Computed values

Formula  Symmetry  Theory  Nearest neighbours (Ni–Ga) [Å]  Nearest neighbours (La–Ni) [Å]
LaNiGa  Pnma  DFT (r2SCAN)  2.46  2.94